DFT results

Compound; System; Method; Remark; Cu 2p3/2 core-level binding energy relative to EF (calibrated against one experimental peak) [eV]; XPS chemical shift of Cu 2p3/2 from the substrate component [eV]; Initial-state contribution to the Cu 2p3/2 core-level shift relative to the substrate peak [eV]; Cu 2p3/2 final-state shift vs. the substrate line [eV]
bare (111)-oriented copper surface; "surface Cu atom (bonded to H and 9 Cu; level with the adsorbate-free surface's top heavy atom; one of 3 alike) beside reacted GeH4 (split into GeH3 (on Cu) and H (on Cu)), coverage 1.14 × 10¹⁴ cm⁻²"; r2SCAN ΔSCF on r2SCAN+rVV10 geometries; "its lab check passed, but had no case like this; other products may be lower"; 932.69; -0.11; -0.17; 0.06